Calculated properties

HSEsol predicts that LaCu2P2 (space group I4/mmm, tetragonal) has a N(E) within ~0.2 eV of EF of 0.258 states/eV per atom.

r2SCAN+D3(BJ) gives 1T-VTe2 (space group P-3m1) (-4.5% biaxial strain in the (0001) plane) a N(E) within ~0.2 eV of EF of 0.574 states/eV per atom, a mean Fermi velocity ⟨vF⟩ of 2.385 10⁵ m/s, a spin polarization near the Fermi level of 70.11 %, a highest spin moment of any atom of 1.605 μB, a strain energy Es of 23.59 meV/atom and a mean in-plane stress (negative in compression) of -3.707 GPa.

GGA-PBEsol predicts that delafossite PdCoO2 (space group R-3m) has a N(E) within ~0.2 eV of EF of 0.163 states/eV per atom and a mean Fermi velocity ⟨vF⟩ of 5.265 10⁵ m/s.

GGA-PBEsol gives FeCo2NiN (space group P4/mmm) a N(E) within ~0.2 eV of EF of 1.038 states/eV per atom, a spin polarization near the Fermi level of -51.95 %, a G_Hill of 111.4 GPa, an E_VRH of 288.9 GPa, an elastic stiffness constant C11 of 473.7 GPa and an elastic stiffness constant C12 of 135.3 GPa.

r²SCAN gives hexagonal ZrO (space group P-62m) (+1.6% uniaxial strain along [1-100], other dimensions held) a N(E) within ~0.2 eV of EF of 0.034 states/eV per atom, a strain energy Es of 3.635 meV/atom and an applied uniaxial stress (σ > 0 for tension) of 5.593 GPa.

GGA-PBEsol gives Zr7Cr (space group Cmmm) a N(E) within ~0.2 eV of EF of 1.295 states/eV per atom, a G_Hill of 33.97 GPa, an E_VRH of 91.64 GPa, a Poisson's ratio νH in the Hill approximation of 0.349, a longitudinal wave speed cL in a polycrystal of 4.597 km s⁻¹ and a polycrystalline transverse sound velocity of 2.216 km s⁻¹.

AM05 predicts that beta-MoNi4 (under biaxial strain of -3% in the (001) plane) has a N(E) within ~0.2 eV of EF of 1.104 states/eV per atom.

r2SCAN+rVV10 predicts that VWS2Te2 (space group P3m1, trigonal) (in the NbWS2Te2 lattice) has a N(E) within ~0.2 eV of EF of 0.145 states/eV per atom, a spin polarization near the Fermi level of 64.74 % and a highest spin moment of any atom of 1.088 μB.

r2SCAN+rVV10 predicts that Ta4Cr3 (space group P6/mmm, hexagonal) has a N(E) within ~0.2 eV of EF of 0.693 states/eV per atom.

GGA-PBEsol gives Sc4Au3In (space group R-3m, rhombohedral) (at 3 GPa) a N(E) within ~0.2 eV of EF of 0.802 states/eV per atom.

HSE predicts that MgScTa (space group P3m1) has a N(E) within ~0.2 eV of EF of 0.356 states/eV per atom, a mean Fermi velocity ⟨vF⟩ of 4.373 10⁵ m/s, a G_Hill of 43.31 GPa, an E_VRH of 111.2 GPa, an elastic stiffness constant C11 of 175.4 GPa and an elastic stiffness constant C12 of 71.35 GPa.

LDA+SOC gives Cu3Rh2Pt (space group P3m1, trigonal) a N(E) within ~0.2 eV of EF of 1.164 states/eV per atom.